Crystal; Case; Theory; Remark; Infrared intensity (per cell, summed over both in-plane directions) [km/mol]
otherwise H-terminated Si(110); "band of the Si-Si stretch of SiH2 bonded to two Si (mixed with the Si-Si stretch of SiH3 bonded to Si; motion of the slab's own bonds; one mode per cell) at the reacting site before the step Si2H5* → SiH* + SiH4(g) (at two bonded surface atoms (Si-Si2H5 and Si-H)), cell covering 1.3 square nanometres"; DFT (PBEsol); "not checked against measurements; less sure, as it couples to atoms that were held; rough, from few k-points"; 11
α-cristobalite SiO2(101) with 4.9 single silanols per nm²; "band of the antisymmetric Si-Cl stretch of Cl bonded to Si (mixed with the skeletal bend at Si bonded to three Cl and O; 2 modes per cell) at the reacting site after the step Hf-O-H* + SiCl4 → Hf-O-SiCl3* + HCl (earlier: HfCl4 binds at O-H and loses Cl as HCl, then H2O replaces the grafted group's Cl with OH, releasing HCl (three times)), 1.6 nm² cell"; DFT (PBEsol); "not checked against measurements; a dipole slope is far from the other methods'; the product may have lower forms; rough, from few k-points"; 340